Computed values

Compound  Space group  System  Functional  Result
RuAl2  Fddd  +3.6% uniaxial strain along [010]  AM05  strain energy 15.78 meV/atom; applied uniaxial stress (σ > 0 for tension) 9.842 GPa
InGaSSe  R3m  +1.6% biaxial strain in the (0001) plane, other dimensions held  HSE06+D3  average nearest-neighbor distance ⟨dNN⟩ 2.506 Å; shortest bond length from Ga to its first coordination sphere 2.419 Å; maximum first-shell Ga–neighbour separation r_max 2.634 Å
Sr3GeO5  P-43m, #215  -  RS-DDH  calculated band-gap energy 4.85 eV
Mn14FeGa  Amm2, #38  -  SevenNet-0 (machine-learned potential)  average volume per atom 11.0 Å³ per atom